Calculated properties

SOGGA gives the (10-10) NbV5 surface in P-3m1, #164 (14.8 Å slab) a mean density of states in a window of roughly ±0.2 eV centred on EF of 1.623 states/eV per atom.
vdW-DF3-opt1 predicts that the (101) ScZr4Cu surface in P4/mmm, #123 (12.3 Å slab) has a mean density of states in a window of roughly ±0.2 eV centred on EF of 1.248 states/eV per atom.
r2SCAN+rVV10 predicts that Ta5W2 in R-3m has a mean density of states in a window of roughly ±0.2 eV centred on EF of 0.910 states/eV per atom.
r2SCAN meta-GGA predicts that the (11-20) Zr2Pd3NiAl2 surface in P3m1, #156 (6.3 Å slab) has a mean density of states in a window of roughly ±0.2 eV centred on EF of 0.828 states/eV per atom.
r2SCAN meta-GGA gives CoTe2 in C2/m, #12 a mean density of states in a window of roughly ±0.2 eV centred on EF of 0.367 states/eV per atom.
r2SCAN+SOC predicts that the (100) surface of Nb2CuSi2 in Immm (7.3 Å film) has a mean density of states in a window of roughly ±0.2 eV centred on EF of 0.671 states/eV per atom.
optB88-vdW gives the (11-20) FeCoNi2 surface in P-3m1, #164 (6.2 Å slab) a mean density of states in a window of roughly ±0.2 eV centred on EF of 1.199 states/eV per atom, a spin polarisation near the Fermi level of -72.69 % and a largest single-site spin moment (m_max) of 3.092 Bohr magnetons.
mBEEF gives MgNbZn2 in P4/mmm, #123 a mean density of states in a window of roughly ±0.2 eV centred on EF of 0.300 states/eV per atom and an average band velocity magnitude at EF of 5.743 10⁵ m/s.
r2SCAN+SOC gives the (10-10) ZrAuIn surface in P-62m, #189 (18.7 Å slab) a mean density of states in a window of roughly ±0.2 eV centred on EF of 0.586 states/eV per atom.
r2SCAN meta-GGA gives a (001)-cut slab of IrBiO4 (roughly 7 angstroms thick, using the ordered phase's crystallographic axes) a mean density of states in a window of roughly ±0.2 eV centred on EF of 0.592 states/eV per atom.
HSE12 predicts that the (11-20) surface of InSn in P-6m2 (19.4 Å film) (remark: doubtful) has a mean density of states in a window of roughly ±0.2 eV centred on EF of 0.482 states/eV per atom.
BEEF-vdW predicts that the (110) Ti5Co3Al2 surface in P4/mmm, #123 (4.0 Å slab) has a mean density of states in a window of roughly ±0.2 eV centred on EF of 0.938 states/eV per atom, a spin polarisation near the Fermi level of -2.19 % and a largest single-site spin moment (m_max) of 0.701 Bohr magnetons.